[HSE] monoclinic Rb3FeO3 (C2/m): lattice parameter along the a axis = 7.426 Å, cell length b = 11.61 Å, c lattice constant = 6.829 Å
[r²SCAN] hexagonal MoFeGa (P-62m), neutral vacancy on the Fe sublattice (next to 2 Fe, 6 Ga and 3 Mo), supercell size: 27 atoms, reference: pure elements (remark: doubtful): defect formation energy = -0.88 eV
[rev-vdW-DF2] orthorhombic WMoRu4Ir2 (Amm2), neutral Ru-on-Ir antisite defect, simulation box of 32 atoms: density of electronic states g(E) within roughly 0.4 eV on either side of the Fermi level = 0.741 states/eV per atom
[r²SCAN] tetragonal W4MoO12 (I4/mmm), neutral vacancy on the W sublattice, simulation box of 34 atoms: density of electronic states g(E) within roughly 0.4 eV on either side of the Fermi level = 0.210 states/eV per atom, spin polarization ratio near the Fermi energy = -3.73 %, maximum site-projected spin moment = 1.433 Bohr magnetons